Calculated properties

1. BiSbSe2Te [Cm]: HISS (remark: doubtful: it includes the strain energy of another functional's geometry) enthalpy of mixing ΔH_mix from the R3m end members Sb₂Se₂Te and Bi₂Se₂Te 0.747 meV/atom